* ordered Al0.75In0.25 [#139]: PBE lattice parameter along the a axis 4.159 Å, c 8.943 Å
* MgF2 [Imma], Cu substituting for Mg, 1 in 8: PBE lattice parameter along the a axis 3.893 Å, length of lattice vector b 6.557 Å, c 8.648 Å, average nearest-neighbor distance at the 5-coordinate dopant site 2.010 Å, relative change in volume per atom -1.229 %